Computed values

| Formula | System | Theory | Remark | ¹⁷⁷Hf principal hyperfine coupling constant (smallest in magnitude) [MHz] | Intermediate-magnitude principal value of the ¹⁷⁷Hf hyperfine tensor [MHz] | ¹⁷⁷Hf principal hyperfine coupling constant (largest in magnitude) [MHz] |
|---|---|---|---|---|---|---|
| baddeleyite-type hafnium oxide | Ti–Mg defect pair ($\mathrm{Ti_{Hf}}$–$\mathrm{Mg_{Hf}}$), charge -1, spin 1/2, about C1 symmetry, nucleus: Hf with 7 O at 2.03 to 2.23 Å, 2.17 Å from the atom with the most spin | HSE06 | this charge is never the stable one; the isotropic part lacks core polarization | -17.7 | -18.3 | -20.5 |